First-principles data

- Bi2CuPtO6 (space group P21/c, No. 14), at a temperature of 600 K: r²SCAN median mean free path of heat-carrying phonons 21 nm, median phonon group velocity (heat-carrying modes) 2.1 km s⁻¹, median lifetime of the phonons responsible for heat conduction 9.2 ps